First-principles data

With DFT-r2SCAN, we obtain for AlTaO4 in Cmmm (at 9 GPa) (remark: without LO-TO splitting) a highest zone-center phonon of 903 cm⁻¹.

With MACE-MPA-0 (machine-learned potential), we obtain for copper zinc oxide (Cu5ZnO6) in Amm2 a bulk modulus of 95 GPa.

With DFT-PBEsol, we obtain for BaCdMgTeO6 in F-43m a volume of 12.6 Å³ per atom.

With DFT-PBEsol, we obtain for barium zirconium tin oxide (Ba3ZrSn2O9) in P4/mmm (+0.5% uniaxial strain along [001]) a calculated band gap of 1.42 eV.

With DFT-PBEsol, we obtain for VTeF2 in P4/mmm (remark: not the ground state) a volume of 19.1 Å³ per atom.

With DFT-PBEsol, we obtain for ordered In0.5Ga0.5N in P3m1 (-2% biaxial strain in the (0001) plane) an energy relative to the unstrained cell of 10.61 meV/atom and a mean in-plane stress, positive in tension of -6.445 GPa.

Calculations on ZrCl3 in P63/mcm (-0.75% uniaxial strain along [1-100]) with PBE+D3(BJ) yield a lattice constant a of 6.298 Å, a lattice constant c of 6.008 Å, a density of 3.164 g/cm³, a mean distance to the nearest neighbour of 2.544 Å, a shortest distance from Zr to its first shell of neighbours of 2.543 Å and a longest distance from Zr to its first shell of neighbours of 2.544 Å. As measured, unstrained ZrCl3 (phase not stated) has a density of 3.05 g/cm³. As measured, unstrained ZrCl3 (β-TiCl3 type, P63/mcm) has a = 6.38 Å (X-ray diffraction).

With DFT-PBEsol, we obtain for α-WC (at 12 GPa) a resistivity times mean free path, ρλ (along c) of 25.79 10⁻¹⁶ Ω m².